Task: estimate the PBE result for SnNbS2 (#166).
Answer: magnetic moment per atom 0.00 μ_B/atom

Q: What does HSE06 give for Mg2ZnO3 (#139)?
A: The magnetic moment per atom is 0.00 μ_B/atom.